DFT results

We ran DFT (r2SCAN) on Pd$_8$Zn$_2$P [C2/m] and found that its theoretical density is 10.36 g/cc, its average distance from each atom to its closest neighbor is 2.458 angstrom, its lattice constant a is 14.25 angstrom, its lattice constant b is 4.368 angstrom, its unit-cell edge length c is 5.589 angstrom and its lattice angle β of the conventional cell is 111.1 degrees. Experiment gives Ar (fcc, Fm-3m) a density of 1656 kg/m³, or 1.656 g/cm³. We ran HSE06+D3 on hcp Ar [P6$_3$/mmc] and found that its theoretical density is 1.522 g/cc. When Mg$_2$NiCd [Fm$\bar{3}$m] is calculated with DFT (r2SCAN), the theoretical density is 5.391 g/cc, the average distance from each atom to its closest neighbor is 2.801 angstrom, the lattice constant a is 6.469 angstrom and the average distance from the Cd site to its 8 nearest neighbors is 2.801 angstrom. We ran DFT-PBEsol on FeSiAl [I4mm] and found that its theoretical density is 5.116 g/cc, its average distance from each atom to its closest neighbor is 2.432 angstrom, its lattice constant a is 3.039 angstrom, its unit-cell edge length c is 7.795 angstrom and its average distance from the Si site to its 10 nearest neighbors is 2.526 angstrom. When Mg2Cd2TeSe3 [Fmm2] is calculated with hybrid DFT (HSE06), the theoretical density is 4.529 g/cc and the average distance from each atom to its closest neighbor is 2.629 angstrom. When CaSiBr$_6$ [R$\bar{3}$] is calculated with hybrid DFT (HSE06), the theoretical density is 3.877 g/cc, the average distance from each atom to its closest neighbor is 2.474 angstrom, the lattice constant a is 6.678 angstrom, the unit-cell edge length c is 18.22 angstrom and the avg. 1NN shell distance (Br site) is 2.404 angstrom. When Ni$_5$InAs [P4/mmm] is calculated with DFT (r2SCAN), the theoretical density is 8.941 g/cc, the average distance from each atom to its closest neighbor is 2.406 angstrom, the lattice constant a is 3.724 angstrom, the unit-cell edge length c is 6.472 angstrom and the average distance from the In site to its 12 nearest neighbors is 2.631 angstrom. We ran DFT (r2SCAN) on Pb$_3$HgS$_4$ [P4/mmm] and found that its theoretical density is 7.762 g/cc, its average distance from each atom to its closest neighbor is 2.812 angstrom, its lattice constant a is 4.183 angstrom, its unit-cell edge length c is 11.62 angstrom and its average distance from the Hg site to its 6 nearest neighbors is 2.882 angstrom. When Au7Al3 [C2/m] is calculated with DFT (r2SCAN), the theoretical density is 14.05 g/cc, the average distance from each atom to its closest neighbor is 2.558 angstrom, the lattice constant a is 14.27 angstrom, the lattice constant b is 4.207 angstrom, the unit-cell edge length c is 5.758 angstrom and the lattice angle β of the conventional cell is 93.14 degrees. When Al$_5$Ga$_2$P$_6$As [R3m] is calculated with DFT-PBEsol, the theoretical density is 3.065 g/cc, the average distance from each atom to its closest neighbor is 2.371 angstrom, the lattice constant a is 3.884 angstrom, the unit-cell edge length c is 66.57 angstrom and the average distance from the Al site to its 4 nearest neighbors is 2.378 angstrom. We ran DFT-PBEsol on Fe$_3$AlB$_4$ [Pmmm] and found that its theoretical density is 5.983 g/cc, its average distance from each atom to its closest neighbor is 1.950 angstrom, its lattice constant a is 2.757 angstrom, its lattice constant b is 2.946 angstrom, its unit-cell edge length c is 8.125 angstrom and its avg. 1NN shell distance (Fe site) is 2.165 angstrom. When RuIr$_3$ [Pm$\bar{3}$m] is calculated with DFT-PBEsol, the theoretical density is 20.27 g/cc, the average distance from each atom to its closest neighbor is 2.698 angstrom, the lattice constant a is 3.815 angstrom and the average distance from the Ru site to its 12 nearest neighbors is 2.698 angstrom. When Cu2HgSnTe4 (tetragonal, I-42m) is measured, the density is 6.81 g/cm³ (calculated from lattice parameters, X-ray diffraction). We ran DFT (r2SCAN) on copper mercury tin telluride (Cu2HgSnTe4) [Ama2] and found that its theoretical density is 6.564 g/cc, its average distance from each atom to its closest neighbor is 2.644 angstrom, its lattice constant a is 8.764 angstrom, its lattice constant b is 8.831 angstrom and its unit-cell edge length c is 12.51 angstrom. When Fe$_5$CoNi [R3m] (+4.5% (10$\bar{1}$0) biaxial strain) is calculated with DFT-PBEsol (remark: doubtful: the cells may differ in a second way, such as a distortion that only some of them made, so their differences needn't come from the stated change), the theoretical density is 8.834 g/cc, the average distance from each atom to its closest neighbor is 2.413 angstrom, the min. Co–1NN distance is 2.413 angstrom, the longest Co bond length in the first coordination shell is 2.658 angstrom and the perpendicular strain ε$_⊥$ along the (10$\bar{1}$0) normal is -2.728 %. We ran DFT-PBEsol on CrNi$_2$In [Pm$\bar{3}$m] and found that its theoretical density is 8.925 g/cc, its average distance from each atom to its closest neighbor is 2.466 angstrom, its lattice constant a is 5.958 angstrom and its average distance from the In site to its 8 nearest neighbors is 2.705 angstrom. We ran DFT-PBEsol on Ba$_2$Y$_2$S$_5$ [Ima2] and found that its theoretical density is 3.844 g/cc, its average distance from each atom to its closest neighbor is 2.700 angstrom, its lattice constant a is 19.42 angstrom, its lattice constant b is 7.605 angstrom, its unit-cell edge length c is 7.171 angstrom and its avg. 1NN shell distance (Y site) is 2.636 angstrom.